First-principles data

compound; symmetry; functional; C_abs/V of a small sphere in water (400–700 nm) [μm²/μm³]; C_abs/V of a small sphere in water (700–1350 nm) [μm²/μm³]
La3Ag; Imm2; r²SCAN; 19; 3.6
Sc3Bi2Sb; Immm; r2SCAN+rVV10; 12; 4.0
BaCd2SbAs; P3m1; r2SCAN+rVV10; 7.5; 1.1
YTaN2; P63/mmc; r²SCAN; 11; 1.8
ZrCoAl; P-62m; r²SCAN; 11; 3.1
Sc3NS2; P-3m1; r²SCAN; 29; 15
Sr3Au3Ga8; C2/m; r²SCAN; 16; 3.7
Mn3Co4As; I4/mmm; r²SCAN; 7.3; 6.9
Pd5Pt; Cmmm; r²SCAN; 13; 2.6
YSc3Ir4; P4/mmm; r²SCAN; 23; 3.7
La2RuIr3; P6_3/mmc; r²SCAN; 10; 3.1
MnPt6Al; P4/mmm; r²SCAN; 11; 4.7
CuMgInF6; P4_2nm; r²SCAN; 3.0; 2.7
Au5Ga; P21/m; r²SCAN; 23; 2.4
CuAu6Ga2; C2/m; r²SCAN; 20; 2.4
Ba3Nb2O7; I4/mmm; r²SCAN; 4.3; 40